DFT results

Q: What does DFT-PBEsol give for Zn2SnSiP4 in I-4, No. 82?
A: The electron effective mass m* is 0.39 m_0.

Task: estimate the r2SCAN+rVV10 result for C10H10Au2Cl2N2Se2 in P-1, No. 2 (remark: doubtful).
Answer: electron effective mass m* 4.30 m_0

Task: estimate the DFT-PBEsol result for CaZrSeO6 in P312.
Answer: electron effective mass m* 0.55 m_0

Task: estimate the HSE06+D3 result for SeS in P1, No. 1 (6 GPa).
Answer: electron effective mass m* 0.77 m_0

Task: estimate the DFT (LDA) result for MgBeSi2As4 in I-4.
Answer: electron effective mass m* 0.43 m_0

Task: estimate the DFT-r2SCAN result for HgGa4As4S in R3m, No. 160.
Answer: electron effective mass m* 0.05 m_0

Q: What does DFT-PBEsol give for Be2AlGaSi2N6 in P1?
A: The electron effective mass m* is 0.38 m_0.

Q: What does TASK give for YOBr in P4/nmm, No. 129?
A: The electron effective mass m* is 1.73 m_0.

Task: estimate the N12 result for Mg4GeTeSe4 in I4/m, No. 87.
Answer: electron effective mass m* 0.35 m_0

Q: What does mTASK give for NaSb3O4Br2 in Amm2, No. 38?
A: The electron effective mass m* is 0.65 m_0.

Task: estimate the DFT-r2SCAN result for ScInS2 in R-3m, No. 166.
Answer: electron effective mass m* 0.87 m_0

Task: estimate the DFT-r2SCAN result for InGa6N7 in R3.
Answer: electron effective mass m* 0.15 m_0

Task: estimate the DFT-r2SCAN result for CaBi2O6 in P-31m, No. 162 (+0.5% (10-10) biaxial strain).
Answer: electron effective mass m* 0.37 m_0

Task: estimate the DFT-r2SCAN result for BaSbO3 in C2/m (remark: doubtful).
Answer: electron effective mass m* 0.27 m_0

Q: What does DFT-r2SCAN give for Y2C3N6 in C2/m, No. 12?
A: The electron effective mass m* is 0.80 m_0.

Q: What does DFT-PBEsol give for Pb4SSe2Te in R3m (remark: doubtful: the gap is so narrow that the bands may be inverted)?
A: The electron effective mass m* is 0.11 m_0.